Zr$_{4}$AsP$_{3}$ in Pm$\bar{3}$m, No. 221, same cell size and shape as Am$_{4}$AsP$_{3}$ by HSE -> calculated E$_{gap}$ 0.0 eV
MgS in Cmcm, No. 63 by HSE -> calculated E$_{gap}$ 3.9 eV